DFT results

[SOGGA11] CaMn₂P₂ (I4/mmm), spins alternating (110) planes (remark: doubtful: it includes the strain energy of another functional's geometry): energy relative to the ferromagnetic start = 31.99 meV per Mn atom
[MACE-MPA-0 (machine-learned potential)] Au₈Pd (I4/mmm): energy of formation = -0.04 eV per atom
[PBEsol] CrO₃ (Pm3̄m) (remark: not the ground state): spin polarisation near the Fermi level = 48.03 %
[OFR2] AsBaSb (P2₁/m), +0.5% uniaxial strain along [001] (remark: doubtful): density of states within about 0.2 eV of the Fermi level = 0.317 states/eV per atom
[optB88-vdW] ordered Hf₀.₇₅Zr₀.₂₅S₂ (R3̄m), +3.6% uniaxial strain along [1-100], other dimensions held: theoretical band gap = 1.05 eV
[rev-vdW-DF2] C₄H₈N₁₀O₈ (P1̄) (remark: doubtful): hole mass (harmonic mean over directions) = 7.048 m_e
[r2SCAN+D3(BJ)] PtS₆Se₂Zr₃ (P3m1), -1.5% biaxial strain in the (0001) plane: energy relative to the unstrained cell = 5.751 meV/atom, mean in-plane stress, positive in tension = -2.687 GPa
[r²SCAN] C₂Cu₃Pd₃ (R32) (remark: doubtful: it includes the strain energy of another functional's geometry): energy of formation = 0.35 eV per atom
[r²SCAN] Zr2WTi2C5 (R-3m), at 12 GPa: volume = 10.8 Å³ per atom
[PBEsol+DMFT] FeMn₄Ni₄Ru₃Sn₄ (P4̄3m): largest lasting moment of a d shell in the paramagnet = 3.628 μB, largest instantaneous moment of a d shell = 3.770 μB
[OFR2] Ba2MgSeO6 (Fm-3m), +2.4% biaxial strain in the (001) plane: median energy of the optical transitions = 8.805 eV, energy relative to the unstrained cell = 8.473 meV/atom, mean in-plane stress, positive in tension = 4.491 GPa
[PET-OMat-S (machine-learned potential)] Cs2CeI6 (Fm-3m): bulk modulus = 6 GPa
[WC] GeNi₃Pd₂Si₃ (Amm2) (remark: doubtful): density of states within about 0.2 eV of the Fermi level = 0.335 states/eV per atom
[PBEsol] BiNb₂Ni (P2₁/m), +1% biaxial strain in the (010) plane, other dimensions held: density of states within about 0.2 eV of the Fermi level = 0.854 states/eV per atom, energy relative to the unstrained cell = 3.152 meV/atom, mean in-plane stress, positive in tension = 2.671 GPa
[r2SCAN+D4] CH₅NO₂ (Pc): theoretical band gap = 5.19 eV
[MS-B86bl] ordered LaSb₀.₈As₀.₂ (Immm): density of states within about 0.2 eV of the Fermi level = 0.115 states/eV per atom
[LAK] B₆NbZr₂ (R3̄m) (remark: doubtful: it includes the strain energy of another functional's geometry): energy of formation = -0.93 eV per atom
[PET-MAD-S 1.6 (machine-learned potential)] S₂Sc₂Se (Immm): bulk modulus = 56 GPa
[LDA] Ta2VO6 (P42/mnm) (remark: not the ground state): net moment = 0.32 μB per atom
[PET-OMat-S (machine-learned potential)] ordered HgGa₀.₅Al₀.₅Cl₂ (Cm): energy of formation = -1.11 eV per atom
[Hartree-Fock] Br₆Ge₂Pb (C2/m): onset of strong absorption (10 per μm) = 9.290 eV, reflectance at 589 nm = 8.950 %, refractive index at 589 nm = 1.854, extinction coefficient at 589 nm = 0.000, refractive index at 193 nm = 2.070, extinction coefficient at 193 nm = 0.000
[PBEsol] Co₂Ti (Cmmm): density = 7.944 g/cm³, mean distance to the nearest neighbour = 2.460 Å, lattice constant a = 3.579 Å, lattice constant b = 11.13 Å, lattice constant c = 3.478 Å, mean distance from the Co site to its 12 nearest neighbours = 2.528 Å
[PET-OMAD-S+D3(BJ) (machine-learned potential)] GeInLiS₄ (I4̄): shear modulus (Hill average) = 14.74 GPa, Young's modulus (Hill average) = 38.47 GPa, elastic constant C11 = 47.72 GPa, elastic constant C12 = 16.32 GPa, elastic constant C13 = 32.25 GPa, elastic constant C33 = 45.86 GPa
[PET-OMat-S (machine-learned potential)] CuInSSe (P1), P1 order with 58% unlike pairs: volume = 23.5 Å³ per atom